The reaction AlHMe2 → C2H6Al* + H* (by C-H scission, with the H going to the surface's N; AlHMe2 = hydridodimethylaluminium) on bare (100) face of TiN (1.16 nm² cell, gas at 10 Pa) was studied in transition-state theory on rev-vdW-DF2//r²SCAN+rVV10 (remark: this method missed its lab check on sticking probabilities; the product can fall back, so it assumes a further step that takes 1 s; with estimated vibrations), where its log10 of the net rate per site in s⁻¹ at 150 °C, ignoring competing reactions equals -16.6, its log10 of the net rate per site in s⁻¹ at 250 °C, ignoring competing reactions equals -13.6, its log10 of the net rate per site in s⁻¹ at 350 °C, ignoring competing reactions equals -11.5 and its log10 of the net rate per site in s⁻¹ at 450 °C, ignoring competing reactions equals -10.3.
Within transition-state theory on optB88-vdW//r²SCAN+rVV10, the reaction O-H* + MoO2Cl2 → O-MoO2Cl* + HCl at a full inhibitor layer of butanethiol (bound by BuSH + OH* → C4H9S* + H2O; 4.1 per nm²), less one molecule per cell, on model native oxide of W: a-WO₃, 4.1 OH nm⁻² (1.46 nm² cell, gas at 10 Pa) (remark: not checked against measurements; one patch of a glass that a learned potential made; with estimated vibrations) is found to have a log10 of the net rate per site in s⁻¹ at 250 °C, ignoring competing reactions of -2.3, a log10 of the net rate per site in s⁻¹ at 400 °C, ignoring competing reactions of -2.0 and a log10 of the net rate per site in s⁻¹ at 550 °C, ignoring competing reactions of -1.8.
The reaction SiMe2(tBu)(NMe2) → SiMe2(tBu)* + NMe2* (with further changes of bonds; SiMe2(tBu)(NMe2) = (tert-butyl)(dimethylamino)dimethylsilane) on amorphous HfO₂ film surface with an areal OH density of 6.7/nm² (1.19 nm² cell, gas at 10 Pa) was studied in transition-state theory on r²SCAN+rVV10 (remark: this method missed its lab check on sticking probabilities; a lower path may exist; one patch of a glass that a learned potential made; other bonds change too; with estimated vibrations), where its log10 of the net rate per site in s⁻¹ at 150 °C, ignoring competing reactions equals -16.1, its log10 of the net rate per site in s⁻¹ at 250 °C, ignoring competing reactions equals -13.9, its log10 of the net rate per site in s⁻¹ at 350 °C, ignoring competing reactions equals -12.3 and its log10 of the net rate per site in s⁻¹ at 450 °C, ignoring competing reactions equals -11.2.
Within transition-state theory on r²SCAN+rVV10, the reaction Hf(NMe2)4 → Hf(NMe2)3* + NMe2* (Hf(NMe2)4 = tetrakis(dimethylamido)hafnium) at a full inhibitor layer of butanethiol (bound by BuSH → C4H9S* + ½ H2; 5.6 per nm²), less one molecule per cell, on clean (110) surface of copper (1.08 nm² cell, gas at 10 Pa) (remark: not checked against measurements; a surface atom is drawn up, over an unknown barrier; from a constrained structure, not a true saddle; the final products' energy is unknown; the inhibitors move aside, over an unknown barrier; with estimated vibrations) is found to have a log10 of the net rate per site in s⁻¹ at 150 °C, ignoring competing reactions of -39.7, a log10 of the net rate per site in s⁻¹ at 250 °C, ignoring competing reactions of -33.2 and a log10 of the net rate per site in s⁻¹ at 350 °C, ignoring competing reactions of -28.7.